First-principles data

Pd incorporated on the Si sublattice in 4H-CSi (4H polytype, charge -1, spin 3/2, on the hexagonal site of Si, about C3v symmetry, nucleus: Si with 4 C at 1.83 to 1.90 Å, 3.09 Å from the atom with the most spin, mean of 6 alike) was studied in HSE (remark: the isotropic part lacks core polarization), where its isotropic ²⁹Si hyperfine coupling a equals 1.27 MHz and its axial ²⁹Si hyperfine coupling b (A∥ = a + 2b) equals -0.23 MHz.
Within HSE, substitutional Au adjacent to a vanadium interstitial in c-Si (charge -1, spin 3/2, about C3v symmetry, nucleus: Si with 4 Si at 2.35 to 2.36 Å, 6.09 Å from the atom with the most spin, mean of 6 alike) (remark: sensitive to the k-mesh; the isotropic part lacks core polarization) is found to have an isotropic ²⁹Si hyperfine coupling a of 3.00 MHz and an axial ²⁹Si hyperfine coupling b (A∥ = a + 2b) of 0.34 MHz.